First-principles data

am-InGaZnO4, O atom (bonded to 1 In, 1 Ga and 1 Zn; 3.63 Å from the defect) at interstitial H (charge -1; as H on metal; nearest metals Zn at 1.7 Å, Ga at 1.8 Å, Zn at 2.7 Å, Ga at 2.9 Å and Zn at 3.0 Å) by HSE06 on r2SCAN geometries (remark: such values missed their lab check; a learned potential made the glass; usually not the lowest form at this charge; the sign means little, as η is near 1) -> quadrupole coupling C_Q of ¹⁷O 5.66 MHz